{"formula": "ScCoPdZn", "sg": "No. 216", "xc": "r²SCAN", "net spin moment [μ_B/atom]": 0.00}
{"formula": "BaMnV2O8", "sg": "C2/m", "xc": "r²SCAN+U", "net spin moment [μ_B/atom]": 0.25}